First-principles data

r²SCAN+rVV10 gives the (001) surface plane of TlHoTe4 [P4/nbm] (remark: 4f levels left out) an ionization energy of 3.42 eV.
DFT (r2SCAN) predicts that the (111) surface plane of K3As2Te4 [C2/c] has an ionization energy of 4.40 eV.
r²SCAN+rVV10 gives the (0001) surface of PbBi2Se4 [R-3m] an ionization energy of 6.21 eV.
r²SCAN+rVV10 predicts that the (0001) surface plane of La6WO12 [R-3] has an ionization energy of 5.55 eV.